Simulation summary

HSE06 run on β-gallia (space group C2/m), Ca_Ga–V_Ga pair, charge -1, spin 1/2, on the Ga site with 4 O at a mean 1.84 Å and the Ga site with 6 O at a mean 2.00 Å, about C1 symmetry, nucleus: Ca with 7 O at 2.16 to 2.83 Å, part of the defect, 2.37 Å from the atom with the most spin (remark: the isotropic part lacks core polarization) finished: isotropic ⁴³Ca hyperfine coupling a = 1.35 MHz, axial ⁴³Ca hyperfine coupling b (A∥ = a + 2b) = -0.17 MHz
PBEsol on HSE06 geometries run on α-aluminium oxide (space group R-3c), Ca_Al–N_O pair, charge -1, spin 1/2, about C1 symmetry, nucleus: Ca with 5 O at 2.07 to 2.29 Å and 1 N at 2.31 Å, part of the defect, 2.31 Å from the atom with the most spin (remark: the isotropic part lacks core polarization) finished: isotropic ⁴³Ca hyperfine coupling a = -13.0 MHz, axial ⁴³Ca hyperfine coupling b (A∥ = a + 2b) = -4.84 MHz